Calculated properties

According to DFT-PBE, InGaAlAs3 (space group P3m1) (remark: without LO-TO splitting) has a highest zone-center phonon frequency of 350 cm-1. According to DFT-PBE, TiNbAlC (space group P-3m1) (+0.75% biaxial strain parallel to (0001)) has a volume of 14.5 Å³/atom. At the PW91 level, Al3As2Sb (space group I-4m2) shows a formation energy of -0.40 eV/atom. According to DFT (LDA), HfO2 (space group P42/nmc) (remark: doubtful) has a static dielectric constant of 45.4. As measured, HfO2 (phase not stated) has a static permittivity of 25 (gate dielectric). At the rev-vdW-DF2 level, VWSe2S2 (space group P3m1) shows a volume of 18.7 Å³/atom. According to MACE-MPA-0 (machine-learned potential), rhombohedral Sb (space group R-3m) has an elastic constant C44 of 15.13 GPa. Experiment gives it a C44 of 39.3 GPa (single crystal, 295 K). According to DFT-PBE, CuZnTe2 (space group Pmc21) has a formation energy of -0.22 eV/atom. At the PBE+D3(BJ) level, ordered Zr0.5Ti0.5Cl4 (space group P2) (+0.5% biaxial strain parallel to (001)) (remark: doubtful) shows a mean electron effective mass of 5.70 m_e.